| formula | space group | case | functional | remark | local spin population from Voronoi analysis [electrons] |
|---|---|---|---|---|---|
| diamond-cubic Ge | Fd-3m | vacancy of Ge, at the measured lattice, charge -1, spin 1/2, about Cs symmetry, nucleus: Ge with 4 Ge at 2.45 to 2.47 Å, 4.2 Å from the atom with the most spin, mean of 2 alike | DD-PBE0 on HSE06 geometries | probably depends on the cell's size; sensitive to the k-mesh | 0.033 |
| zinc blende gallium phosphide | - | V_Ga-V_P pair, charge +1, spin 1/2, about Cs symmetry, nucleus: Ga with 4 P at 2.31 to 2.41 Å, 4.48 Å from the atom with the most spin, mean of 2 alike | r²SCAN on HSE06 geometries | - | -0.001 |
| monoclinic HfO2 | P21/c | N on O's site next to N on O's site, charge +3, spin 1/2, on the O site with 3 Hf at a mean 2.08 Å and the O site with 3 Hf at a mean 2.08 Å, about C1 symmetry, nucleus: Hf with 5 O at 2.00 to 2.11 Å and 2 N at 2.28 to 2.33 Å, 2.28 Å from the atom with the most spin | r²SCAN on HSE06 geometries | - | 0.068 |
| hafnon (hafnium silicate) | - | N_O-H_i pair, charge -1, spin 1/2, about C1 symmetry, nucleus: Hf with 8 O at 2.18 to 2.31 Å, with the most spin | PBEsol on HSE06 geometries | this charge is never the stable one; not a gapped ground state in this method | 0.379 |
| β-silicon nitride | - | P_Si-P_Si pair, charge +1, spin 1/2, about C1 symmetry, nucleus: Si with 4 N at 1.73 to 1.76 Å, 2.94 Å from the atom with the most spin | PBEsol on HSE06 geometries | this charge is never the stable one | 0.006 |
| 4H-silicon carbide | P63mc | P_Si-V_Si pair, 4H polytype, charge -2, spin 1/2, on the hexagonal site of Si and the quasi-cubic site of Si, about C1 symmetry, nucleus: Si with 4 C at 1.83 to 1.91 Å, 1.83 Å from the atom with the most spin, the higher in isotropic coupling's size of 2 such | DD-PBE0 on HSE06 geometries | - | 0.014 |
| ordered Hf0.5Zr0.5O2 | Pc | F_O-V_O pair, polar orthorhombic phase, Hf and Zr in alternate (001) planes, charge 0, spin 1/2, on the O site with 2 Hf and 1 Zr at a mean 2.11 Å and the O site with 2 Hf and 2 Zr at a mean 2.19 Å, about C1 symmetry, nucleus: Hf with 6 O at 2.07 to 2.38 Å, 3.27 Å from the atom with the most spin | PBEsol on HSE06 geometries | - | 0.134 |
| c-silicon | - | Al_Si-In_Si pair, charge -1, spin 1/2, about C3v symmetry, nucleus: Si with 4 Si at 2.35 to 2.36 Å, 7.92 Å from the atom with the most spin, mean of 3 alike | r²SCAN on HSE06 geometries | - | 0.014 |